Calculated properties

| crystal | space group | theory | remark | result |
|---|---|---|---|---|
| CsBeF3 | Pnma | r²SCAN | - | calculated least direct gap 7.70 eV |
| Tc2Gd5O12 | C2/m, no. 12 | HSE | - | calculated least direct gap 1.28 eV |
| TbCl2F | C2/c, no. 15 | GW (G0W0 from r2SCAN) | 4f levels left out | calculated least direct gap 8.10 eV; quasiparticle weight at valence top 0.80; quasiparticle weight at conduction bottom 0.84 |
| NiLa3SiS7 | P1, no. 1 | HSE | - | calculated least direct gap 2.23 eV |
| Np2Br3Cl3 | P-6, no. 174 | HSE | - | calculated least direct gap 3.72 eV |
| scheelite-type BaWO4 | I41/a | HSE | - | calculated least direct gap 6.38 eV; calculated band gap with spin-orbit coupling 6.29 eV; calculated least direct gap with spin-orbit coupling 6.34 eV |
| Tl2CaMgBr6 | R-3 | HSE | - | calculated least direct gap 4.73 eV; calculated band gap with spin-orbit coupling 4.39 eV; calculated least direct gap with spin-orbit coupling 4.43 eV |
| Ag2SiAs2 | I-42d, no. 122 | HSE | - | calculated least direct gap 0.56 eV; calculated band gap with spin-orbit coupling 0.55 eV |
| NaPuF5 | P-1 | HSE | - | calculated least direct gap 3.51 eV |
| MgK6O4 | P63mc, no. 186 | HSE | - | calculated least direct gap 3.14 eV; calculated band gap with spin-orbit coupling 3.14 eV |
| RbTlO2 | R-3m | GW (G0W0 from r2SCAN) | - | calculated least direct gap 2.26 eV; quasiparticle weight at valence top 0.72; quasiparticle weight at conduction bottom 0.79; calculated band gap with spin-orbit coupling 2.11 eV; calculated least direct gap with spin-orbit coupling 2.21 eV |
| Nd2PrLaO4Se3 | Amm2, no. 38 | HSE | 4f levels left out | calculated least direct gap 2.23 eV |
| Li2Mg2(SO4)3 | Pbcn | r²SCAN | - | calculated least direct gap 6.53 eV |
| Pd2S3 | Pmmn, no. 59 | GW (G0W0 from HSE06) | - | calculated least direct gap 1.33 eV; quasiparticle weight at valence top 0.76; quasiparticle weight at conduction bottom 0.76; calculated band gap with spin-orbit coupling 1.14 eV; calculated least direct gap with spin-orbit coupling 1.32 eV |
| BSeF | C2/m, no. 12 | HSE | - | calculated least direct gap 3.06 eV; calculated band gap with spin-orbit coupling 2.81 eV |
| Ge2BrCl3 | C2/m, no. 12 | HSE | - | calculated least direct gap 3.43 eV; calculated band gap with spin-orbit coupling 3.42 eV |
| Ba6Y2Co4O15 | P2/c | r2SCAN+U | - | calculated least direct gap 1.86 eV |
| In2NCl2 | C2/m, no. 12 | r2SCAN+rVV10 | - | calculated least direct gap 1.46 eV |
| CuTl2PSe4 | I-4, no. 82 | HSE | - | calculated least direct gap 1.71 eV; calculated band gap with spin-orbit coupling 1.40 eV; calculated least direct gap with spin-orbit coupling 1.60 eV |
| C12H10Ho2O16 | P-1 | HSE | 4f levels left out | calculated least direct gap 4.72 eV |
| Cr2K2GeSe6 | C2/m, no. 12 | r2SCAN+rVV10 | - | calculated least direct gap 1.15 eV |
| PtNa2RbF8 | P2/m, no. 10 | HSE | - | calculated least direct gap 2.54 eV |
| KTlGeSeS2 | P-1 | HSE | - | calculated least direct gap 2.69 eV; calculated band gap with spin-orbit coupling 2.31 eV; calculated least direct gap with spin-orbit coupling 2.58 eV |
| SnMg2F6 | P-31m, no. 162 | r²SCAN | - | calculated least direct gap 4.78 eV; calculated band gap with spin-orbit coupling 4.59 eV |